DFT results

## Sc3RuAg2 (space group P4/mmm), +2% [001] uniaxial strain, lateral dimensions fixed
PET-OMat-S (machine-learned potential) results
lowest zone-centre optic mode frequency (negative when imaginary): 71.10 cm^-1

## K2CaCdSb2 (space group P-4m2)
PBEsol results
remark: doubtful
static dielectric constant: 13.9

## Hf3Ti3Fe4Ni2 (space group I4/mmm)
HISS results
electronic DOS in a window of about ±0.4 eV centered on the Fermi energy: 0.419 states/eV per atom
enthalpy of mixing ΔH_mix from the P4/mmm end members Hf3Fe2Ni and Ti3Fe2Ni: 44.81 meV atom⁻¹

## WTiSi3C5 (space group P3m1)
HSE06 results
remark: doubtful: the cell's symmetry or starting geometry may have kept it from a lower structure
electronic DOS in a window of about ±0.2 eV centered on the Fermi energy: 0.241 states/eV per atom